Calculated properties

- an isolated pair of neutral O and Ru atoms, lowest electronic state found, head-on collision, by centre-of-mass energy: scalar-relativistic ωB97M-V (remark: not checked against measurements) minimum interatomic separation R_min in a collision at 1000 eV 0.4428 angstrom, minimum interatomic separation R_min in a collision at 3000 eV 0.2889 angstrom